Calculated properties

Q: What does DFT-r2SCAN give for TiNb3CrN5 (Imm2, no. 44)?
A: The volume is 10.2 Å³/atom.